Calculated properties

At the TASK level, rhombohedral zinc metasilicate (space group #167) shows a theoretical VBM–CBM gap of 4.42 eV.
According to PBEsol, tetragonal BaLa$_{2}$Cd (space group #99) has a theoretical VBM–CBM gap of 0.00 eV.
At the HSE06 level, CaScCu2Ga2 (space group P-3m1) shows a bulk modulus K of 66 GPa.
At the HSE06 level, monoclinic SnGe$_{2}$Pb$_{2}$ (space group #8) shows a theoretical VBM–CBM gap of 0.00 eV.
At the HSE06 level, tetragonal AgInSn$_{2}$ (space group #123) shows a single-crystal elastic constant C13 of 43.55 GPa, a single-crystal elastic constant C33 of 54.41 GPa, a single-crystal elastic constant C44 of 14.37 GPa, a Voigt-Reuss-Hill Poisson ratio ν$_{VRH}$ of 0.396, a longitudinal sound speed in the polycrystalline material of 2.879 km s⁻¹ and a transverse elastic wave velocity in the polycrystal of 1.194 km s⁻¹.
According to EV93, tetragonal AuIn$_{5}$S$_{4}$Se$_{4}$ (space group #111) (remark: doubtful) has a hole effective mass m$_{h}$* harmonically averaged over directions of 1.046 m_e.
According to r2SCAN, CuMnF6 (space group R-3) (at the lattice parameters of MnAgF6) (remark: without LO-TO splitting) has a highest phonon wavenumber at q = 0 (without LO–TO splitting) of 588 cm^-1.
According to HSE06, rhombohedral SbAlF$_{6}$ (space group #148) has a cell volume per atom of 15.1 Å^3/atom.